Computed values

* tetragonal CoNi4 in I4/m, under +1.5% shear between [110] and [001]: HSE06 computed band gap 0.00 eV